We ran BEEF-vdW on rescaled rev-vdW-DF2 geometries on one Nb atom replacing an Si atom in the topmost plane of the CsCl-type RuSi(110) surface terminated by both Ru and Si (remark: the same calculation in rev-vdW-DF2 missed its lab check on pure metals) and found that its E_f(Nb_Si) with respect to solid Nb and Si is 0.54 eV and its energy of segregation from the corresponding site 4.2 Å deep to this site (negative if favorable) is -0.07 eV.
When In at an Hf site in a-Hf41Si11N48 (avg. over sites) is calculated with PBEsol on r²SCAN geometries (remark: not checked against measurements; a learned potential made the glass), the E_sub with μ_In and μ_Hf set to the bulk elements is 3.76 eV.